Calculated properties

Crystal	Symmetry	System	Method	Result
ZrBeSi	P63/mmc	(10-12) surface	r2SCAN	work function Φ 4.40 eV
barium strontium niobium fluoride BaSr2Nb6F20	No. 9	-	r2SCAN	net magnetization 0.00 μB/atom